MgHfIr2 (#225) was studied in r2SCAN-L, where its mean atomic volume equals 16 Å3/atom. The I_{Te} defect (site 2 of 3) in ordered TiPtSe2.5Te1.5 (#156) (1/9 substitution) was studied in r2SCAN+D3(BJ), where its density of states N(E) averaged over approximately EF ± 0.4 eV equals 0.468 states/eV per atom, its spin polarisation near the Fermi level equals 9.34 %, its total spin magnetic moment of the cell equals 0.425 Bohr magnetons and its largest atomic spin magnetic moment equals 0.144 Bohr magnetons.